compound & symmetry & case & functional & substitution energy [eV] \\
\hline
MgHgS2 & P-4m2 & Au substituting for Hg, 1 in 8 & MACE-MPA-0 (machine-learned potential) & 0.93 \\